Calculated properties

r2SCAN gives In-substituted 3C-SiC (F-43m) at a doping level of 3.0×10²¹ atoms/cm³ (6.25% of C lattice positions) (neutral dopants arranged periodically, fixed undoped r2SCAN cell, without spin-orbit interaction) (remark: not checked against measurements; the valence band edge is ill-defined) a calculated mean energy of the majority-spin In p level in the gap (above the valence band edge) of 1.32 eV, a calculated bottom of the majority-spin In p level in the gap (above the valence band edge) of 0.85 eV, a calculated top of the majority-spin In p level in the gap (above the valence band edge) of 1.77 eV, a filling of the majority-spin In p level in the gap of 89 % and a share on In of the majority-spin In p level in the gap of 31 %.